DFT results

Calculations on the Ag3AuS2(0001) surface (space group R32, #155) (thickness t = 11.0 Å) with PBE+D3 yield an ionisation energy of 5.63 eV.
With GGA-PBE, we obtain for the Hg2ZnS2Se(11-20) surface (space group P3m1, #156) (thickness t = 4.2 Å) an ionisation energy of 5.74 eV.
With GGA-PBEsol, we obtain for the Cu2GaAlO4(11-20) surface (space group P-3m1, #164) (thickness t = 7.4 Å) an ionisation energy of 4.78 eV.
With PBE+D3(BJ), we obtain for a sheet of MgCdCl4 (space group P2/c) (1 layer) an ionisation energy of 7.96 eV.
Calculations on the rock-salt sodium bromide(001) surface (space group Fm-3m, #225) (thickness t = 6.0 Å) with LDA+SOC yield an ionisation energy of 6.58 eV.
With r²SCAN, we obtain for the (010) surface of Si5C3 (space group Cm) (8.0 Å film) (remark: doubtful: the cells may differ in a second way, such as a distortion that only some of them made, so their differences needn't come from the stated change) an ionisation energy of 4.67 eV.
With GGA-PBEsol, we obtain for the carbon dioxide(0001) surface (space group P3_121, #152) (thickness t = 6.1 Å) an ionisation energy of 9.18 eV.
With LDA, we obtain for the (010) surface of Ga2AlAs2Sb (space group Cm) (8.4 Å film) an ionisation energy of 5.05 eV.